an O vacancy with added H near the interface of monoclinic HfO2(001) on amorphous SiO2, 5.9 Å into the monoclinic HfO2 from interface 1 by HISS (remark: one site in one model; includes a wider rearrangement of the stack; its depth differs with its charge; the same calculation in HSE06 missed its lab check) -> CTL (+1/-1) relative to the m-HfO2 VBM 5.89 eV